DFT results

When the elementary step AlHCl* + * → AlH* + Cl* on θ-CuAl2(001) with Al termination is calculated with rev-vdW-DF2, the transition-state Al–Cl bond length for the bond being broken is 3.86 Å, the magnitude of the TS imaginary frequency with the slab atoms held fixed is 63 1/cm, the Q_ads^TS (Bader, net) is -1.06 e and the E_ZPE(TS) − E_ZPE(IS) is -0.04 eV.